the cleavage of the SiH2-Si backbond by F⁻ in water on an edge of the H-capped Si10 cage model of Si(100) (adduct-free direct alternative to the lowest reaction path identified, at 1 M etchant with 3 more explicit waters) was studied in ωB97M-V/SMD//B3LYP-D4 (remark: this method missed its lab check; rough, as a constrained structure stands in for a saddle), where its overall free-energy barrier ΔG‡ (25 °C, largest climb from the reactants or any earlier minimum) equals 95.4 kJ/mol.
Within ωB97M-V//ωB97X-D3(BJ), the gas-phase oxidative addition Pt(acac)2 + H2O → PtH(acac)2(OH) (acac: acetylacetonate) is found to have an Eckart tunnelling factor κ at 100 °C for the highest TS of 3.3, an Eckart tunnelling factor κ at 200 °C for the highest TS of 2, an Eckart tunnelling factor κ at 300 °C for the highest TS of 1.6 and an Eckart tunnelling factor κ at 400 °C for the highest TS of 1.4.
Cr-doped monoclinic Hf0.5Zr0.5O2 (P21/c) with Cr on 6.25% of cation sites and charge-compensating vacancies on 1.56% of O sites (fully relaxed, single Hf15Zr15Cr2O63 SQS) was studied in r2SCAN+rVV10, where its CN_eff(O) equals 3.4 and its average first-shell bond length of O equals 2.122 angstrom.
Within BEEF-vdW on rescaled rev-vdW-DF2 geometries, Pt in place of one Pd atom 3.9 Å below the Pd(100) surface (remark: the same calculation in rev-vdW-DF2 missed its lab check on pure metals) is found to have a ΔE_sub (Pt from Pt(s), Pd to Pd(s)) of -0.07 eV.
bcc-Mo(110)/H/bcc-Mo(110) with an interfacial H areal density of 7.1 nm⁻² (sequence from the lowest layer up, close-packed atomic rows parallel to each other) was studied in PBEsol (remark: the same calculation in r2SCAN missed its lab check; an idealized interface), where its interface-stack work of separation, weakest plane equals 4.75 J/m².
the gas-phase formation of SiI(CH3)3 and HCl from SiCl(CH3)3 and HI by protonolysis was studied in PBE0-D3(BJ)//ωB97X-D3(BJ), where its ΔHr(T = 298 K) equals 12.0 kJ/mol.
Within G0W0 from r2SCAN + r2SCAN relaxation energies, Ni substituting for Y (Ni_{Y}) in YAl3N4 (yttrium aluminum nitride) [Cm] (ordered alloy) (remark: less sure for a partly filled d or f shell; a charge may not be stable; an unsure finite-size correction; the carriers may be the host's own; the host's gap may be too narrow; not converged with the cell's size; not checked against measurements) is found to have a (3+/4+) defect level above the top of the valence band of -0.09 eV.
Within a collision-limit estimate on CCSD(T)//PBE0-D3(BJ), the gas-phase reaction BMe2(hmds) → BMe2 + hmds (hmds: bis(trimethylsilyl)amido) (remark: not checked against measurements) is found to have a log10 of an upper bound on the high-pressure rate constant in s⁻¹ at 200 °C of -37.5, a log10 of an upper bound on the high-pressure rate constant in s⁻¹ at 300 °C of -27.1 and a log10 of an upper bound on the high-pressure rate constant in s⁻¹ at 400 °C of -19.9.
Mo migration by the interstitial mechanism in HfO2 [Pca21] (path: the lowest for long-range travel along one line, charge +2) was studied in r2SCAN (remark: a change of spin could lower the barrier; a rival form or path lies close; not checked against measurements), where its volume of migration, defined as +∂Em/∂p equals -0.1 Å³, its slope of migration energy vs. tensile biaxial strain in the (001) plane equals 75 meV/% and its strain derivative of the migration barrier for uniaxial stress along [100] (tensile strain positive) equals 3 meV/%.
Within r2SCAN+rVV10, Gd-doped polar orthorhombic Hf0.5Zr0.5O2 (Pca2₁) with Gd on 6.25% of cation sites and charge-compensating vacancies on 1.56% of O sites ((001) thin film under -1% epitaxial strain, equal biaxial, one Hf15Zr15Gd2O63 SQS supercell, single-domain, Cartesian 1 along the longest lattice vector of the polar cell, 3 along +P with fluorite as the zero of polarization) (remark: not checked against measurements) is found to have a piezoelectric stress constant e33 of -1.27 C/m², a piezoelectric stress constant e31 of -0.98 C/m², a piezoelectric stress constant e32 of -1.66 C/m², a piezoelectric stress constant e15 of -0.09 C/m² and a piezoelectric stress constant e24 of 0.72 C/m².
Within LAK on r2SCAN geometries, an O atom (bonded to 2 In and 2 Zn at 2.03 to 2.14 Å) in amorphous phase of InGaZnO4 (3 K/ps quench) (defect-free quenched configuration #1) (remark: such values missed their lab check; a learned potential made the glass; the sign means little, as η is near 1) is found to have a ¹⁷O quadrupolar coupling constant C_Q of -1.28 MHz.
gaseous Sn(OH)(OiPr) (name: hydroxo(isopropoxo)tin) was studied in ωB97M-V without VV10//ωB97X-D3(BJ) (remark: not checked against measurements), where its static electronic polarizability (αxx + αyy + αzz)/3 equals 13.2 Å³.
Within PBEsol, the band of the umbrella of CH3 bonded to N (3 modes per cell) at the reacting site after the step N-H* + Hf(NEtMe)4 → N-Hf(NEtMe)3* + HNEtMe on α-cristobalite SiO2(101) with a surface NH2 density of 4.9 nm⁻² (slab model with a cell area of 1.6 nm²) (remark: such values missed their lab check in r2SCAN+rVV10; one of several forms of this termination; the product may have lower forms) is found to have an intensity-weighted band centre (harmonic) of 1370 cm-1.
Within r2SCAN, Al on Lu's site in Al3Lu [Pm-3m] is found to have a relaxation volume V_rel calculated with a supercell of 108 lattice sites of -3.1 Å³ and a Bader charge of the Al antisite atom of 0.21 e.
Within rev-vdW-DF2, adsorbed IrH(PF3)2 on Ir(111) (remark: some starts fell apart, so it may be short-lived) is found to have a net Bader charge of the adsorbate of 0.04 e, a work function shift on adsorption at 1 adsorbate per 1.03 nm² of 0.00 eV and a highest harmonic vibrational frequency of the adsorbate of 1481 cm-1.
The ledge along [1-10] on the (110)-oriented surface of tantalum [Im-3m] (vicinal model: unreconstructed (5 5 -2), single-height steps, terrace width = 8.2 Å) was studied in LDA on rescaled PBEsol geometries (remark: the same calculation in r2SCAN+rVV10 missed its lab check), where its step formation energy E_step per unit cell along the step equals 922 meV and its E_step per unit length equals 200.1 meV/Å.
A vacancy of B next to a vacancy of N in h-BN [P63/mmc] (at the measured lattice, charge -1, spin 1/2, about C2v symmetry, nucleus: B with 3 N at 1.40 to 1.50 Å, 1.4 Å from the atom with the most spin, mean of 2 alike) was studied in DD-PBE0 on HSE06 geometries, where its isotropic ¹¹B hyperfine coupling constant equals 13.0 MHz, its dipolar hyperfine coupling T of ¹¹B (A∥ = a_iso + 2T) equals 5.28 MHz, its boron-11 quadrupole coupling constant (QCC) equals 3.43 MHz and its site spin magnetisation (Voronoi-cell integration) equals 0.012 electrons.
Ni-for-Si substitution at the Si-terminated NiSi2(111)/Ta-terminated TaN(0001) (WC-type) CSL interface (substituting on the most open Si site, one antisite atom per 0.88 nm², matched at 7:12 surface cells, rotated by 10.9°, TaN strained by -1% and -1%) was studied in r2SCAN (remark: not checked against measurements; an idealized interface, with no sites tried inside the TaN), where its segregation energy relative to a substitutional site in bulk NiSi2 (negative = favorable segregation) equals 2.35 eV.
Within HSE06, Ti substituting for Ga (Ti_{Ga}) in gallium arsenide (using elemental reference phases for the atomic chemical potentials) (remark: a hybrid suits this metal reservoir poorly; not checked against measurements) is found to have a defect formation energy with EF halfway between the VBM and CBM of 0.35 eV, a lowest-formation-energy charge state at midgap of 0.00 e, a defect formation energy at the valence band maximum (q = +1) of 0.08 eV, a defect formation energy at the valence band maximum (q = 0) of 0.35 eV and a defect formation energy at the valence band maximum (q = -1) of 1.55 eV.
Within HISS, C on O's site near the interface of amorphous SiO2 on amorphous InGaZnO4 (model 2) (6.6 Å into the amorphous InGaZnO4 from interface 1) (remark: one site in one model; one charge is only metastable; includes a wider rearrangement of the stack; an unsure charge correction; the same calculation in HSE06 missed its lab check) is found to have a thermodynamic transition level ε(+4/+3) relative to the valence band maximum of amorphous InGaZnO4 of 4.93 eV.
Ta substituting for Si (Ta_{Si}) in β-silicon nitride (lowest-energy configuration for each charge state) was studied in DD-r2SCAN (remark: not checked against measurements), where its relaxation volume ΔV_rel of the +1 charge state, Fermi energy at the valence band edge equals 9.2 Å³, its relaxation volume for q = +1, EF at the CBM equals 11.4 Å³, its biaxial strain coefficient of the formation energy ((001) plane, tensile strain positive) in charge state +1, Fermi energy at the valence-band maximum equals -199 meV/%, its strain sensitivity of the defect formation energy under [100] uniaxial tensile stress, signed minimum over orientations (q = +1, Fermi level at VBM) equals -98 meV/% and its strain coefficient of the formation energy (tension positive) for uniaxial loading along [100] with free lateral relaxation, most positive over orientations, charge +1, Fermi level at EV equals -29 meV/%.
Within LC-ωPBE-D3(BJ)/SMD//B3LYP-D4, the aqueous cleavage of the Si-O bond of Si(OSiH3)2(NH2)-OSiH3 (a cluster model of silicon oxynitride) by H3PO4 (3 further explicit waters, etchant at 1 mol/L, associative path) (remark: this method missed its lab check) is found to have a free energy of the pre-reaction complex with respect to the isolated reactants at 25 °C of 8.0 kJ/mol, a Gibbs free energy of the first transition state (Si-O bond formation and H transfer) relative to the separated reactants at 25 °C of 37.9 kJ/mol, a Gibbs energy change from the separated reactants to the first intermediate (adduct) at 25 °C of -24.1 kJ/mol, a free energy of the second transition state (formation of the Si–O bond) relative to the isolated reactants at 25 °C of 23.1 kJ/mol, a second-intermediate free energy referenced to the free reactants (adduct, 25 °C) of -2.8 kJ/mol and a free energy at 25 °C of the third activated complex (3 hydrogen transfers) with the separated reactants taken as zero of 15.2 kJ/mol.
A surface Ni atom (bonded to 5 Si, and to In of the adsorbate; 0.1 Å below the adsorbate-free surface's top heavy atom) beside intact adsorbed InMe3 on bare (010) surface of NiSi (space group Pnma, b < a and b < c) (surface coverage 0.89 nm⁻²) was studied in RPBE ΔSCF on r2SCAN+rVV10 geometries (remark: its lab check passed, but had no case like this; the thin slab distorts; the surface is metastable, as it has a lower form; partly dissociated, with a bond stretched by over 18%; its calibration, in a metal, may not carry over; at best metastable, as a reacted form is lower), where its Ni 2p3/2 binding energy (referenced to the Fermi level, calibrated to one measured line) equals 853.13 eV.
Within rev-vdW-DF2, the decomposition SiI2* → SiI* + I* over MnP-structured RhSi (011), Si termination, axes b < a < c (remark: not checked against measurements) is found to have an energy of reaction with all species adsorbed separately of 0.03 eV.
Randomly distributed N interstitials in ruthenium [P63/mmc] (concentration of 6.2 per 100 host sites) was studied in PBEsol, where its typical nearest-neighbor distance d(N–N) equals 3.25 angstrom, its typical nearest-neighbor distance from N to Ru equals 1.99 angstrom and its typical nearest-neighbor distance d(Ru–Ru) equals 2.59 angstrom.
SiH3(NSi2H6) adsorbed on clean (100)-oriented TiN surface (supercell area 1.16 nm², p_gas = 10 Pa) was studied in transition-state theory on optB88-vdW//r2SCAN+rVV10 (remark: not checked against measurements), where its log10 of the equilibrium fractional coverage by the intact molecule at 250 °C, ignoring reactions equals -1.6.
Si–O bond cleavage in the low-k organosilicate cluster model Si(CH3)(OH)2–OSiH3 by OH⁻ with N(CH3)4⁺ in aqueous solution (reactants plus 3 explicit H2O, preformed etchant complex conc. 1 M, associative mechanism) was studied in LC-ωPBE-D3(BJ)/SMD//B3LYP-D4 (remark: this method missed its lab check; the change with temperature is unreliable), where its log10 of the reaction rate per bond in 1/s from the Eyring equation at 80 °C with the preassociated etchant complex at 1 M equals 2.8.
Within RPBE//rev-vdW-DF2, the reaction Si2H6* → SiH3SiH2* + H* on Si-terminated C54-TiSi2(111) precovered with 8.8 Br per nm² (1.36 nm² cell) (remark: the layer has a lower arrangement that the search missed; the surface itself rearranges; the search may have missed a lower arrangement of the layer; may include a further rebuilding of the surface; the layer is metastable; it binds differently on the clean surface) is found to have a TS energy shift, covered minus clean surface, gas-referenced of 2.08 eV.
An O atom (bonded to H and C, and to Co of the surface) of intact adsorbed MeOH on clean Co(0001) (surface coverage 1.19 nm⁻²) was studied in RPBE ΔSCF on r2SCAN+rVV10 geometries, where its O 1s binding energy (referenced to the Fermi level, calibrated to one measured line) equals 533.12 eV.
Ca substituting for Ti (Ca_{Ti}) in anatase titanium dioxide was studied in r2SCAN with HSE06 band edges (remark: a charge may not be stable; the host's gap is unsure; the carriers probably lie mostly on the host's atoms), where its (2-/2+) defect level above the top of the valence band equals 0.97 eV and its (2-/2+) defect level below the bottom of the conduction band equals 2.66 eV.
the removal of one oxygen atom from an isolated MnOF2 molecule to leave MnF2 was studied in ωB97M-V//ωB97X-D3(BJ) (remark: not checked against measurements; the double hybrid and the other functionals disagree), where its bond strength (BDE, 0 K) equals 2.45 eV.
the reaction MoCl4* + H* → MoCl3* + HCl* on Si-terminated tetragonal MoSi2(112) was studied in rev-vdW-DF2 (remark: the barrier may be too low, as DFT didn't follow the whole path), where its dTS(Mo-Cl), breaking bond equals 3.32 angstrom, its length of the forming Cl-H bond in the transition state equals 1.32 angstrom, its ν_imag of the transition state (magnitude, slab frozen) equals 39 cm-1, its net Bader charge of the adsorbate at the transition state equals -0.79 e and its ZPE(TS) − ZPE(reactant state) equals -0.01 eV.